Simulation summary

formula & system & functional & remark & resistance per unit length for a 10 nm wide trench [Ω/μm] & resistance per unit length for a 15 nm wide trench [Ω/μm] & resistance per unit length for a 20 nm wide trench [Ω/μm] & resistance per unit length for a 50 nm wide trench [Ω/μm] \\
\hline
polycrystalline fcc Ir interconnect with a 2 nm non-conducting liner & aspect ratio 2, 295 K, diffuse walls, grain length = line width & r2SCAN + a Boltzmann-Landauer line model & not checked against measurements; some of the line model's inputs missed their lab checks; the functionals differ widely on the bulk resistivity & 1740 & 403 & 164 & 14.4 \\